V2Sr2O7 (C2/m) by r2SCAN => direction-averaged optical dielectric constant 3.279, static refractive index n(0) averaged over directions 1.811
NiNbGe (F-43m), on the lattice of NbNiSn by PBEsol => total magnetic moment per atom 0.00 μ_B/atom
SnAgLi2 (F-43m) by AM05 => near-Fermi-level density of states (DOS, window half-width ≈ 0.2 eV) 0.259 states/eV per atom, mean Fermi velocity ⟨v_F⟩ 10.37 10⁵ m/s, direction-averaged ω_p 6.584 eV, direction-averaged ρλ 11.96 10⁻¹⁶ Ω m²
Sn4Au2Pd (R-3m) by r2SCAN => E_form -0.19 eV per atom
NbWS2Se2 (P-6m2), on the lattice of WVS2Se2 by r2SCAN+D3(BJ) => computed band-gap energy 0.00 eV
PdCo4Pt (P2/m) by PBEsol+SOC => near-Fermi-level density of states (DOS, window half-width ≈ 0.2 eV) 0.904 states/eV per atom, largest atomic spin magnetic moment 1.791 Bohr magnetons, maximum on-site orbital magnetic moment (absolute value) 0.076 Bohr magnetons
Bi2SnIn2 (C2/m), -0.5% biaxial strain in the (100) plane by r2SCAN => direction-averaged in-plane stress σ_ip (positive for tension) -0.307 GPa
CuYSrS3 (Cmcm) by PBEsol => E_form -1.76 eV per atom
ZrSSe (P3m1), at 4.5 GPa by PBE0 => computed direct gap E_g,dir 2.437 eV
ScYSb2O8 (I-4m2) by HISS => directionally averaged hole effective mass (harmonic mean) 1.636 mₑ, polycrystalline shear modulus in the Voigt-Reuss-Hill approximation 55.18 GPa, aggregate Young's modulus Y (VRH) 147.4 GPa, C11 245.3 GPa, C12 75.89 GPa, C13 103.0 GPa
YLa3O (Pm-3m) by HSE06 => computed band-gap energy 0.00 eV
AlHfNi6 (P-6m2) by PBEsol => near-Fermi-level density of states (DOS, window half-width ≈ 0.2 eV) 0.905 states/eV per atom, polycrystalline shear modulus in the Voigt-Reuss-Hill approximation 71.36 GPa, aggregate Young's modulus Y (VRH) 191.3 GPa, C11 298.4 GPa, C12 157.7 GPa, C13 134.7 GPa